PBEsol predicts that Cl6 K1 Pb2 Tl1 [R3] ((10-10) plane strained biaxially by +2%) has a total energy per atom referenced to zero strain of 1.617 meV/atom and a mean in-plane stress (negative in compression) of 0.401 GPa.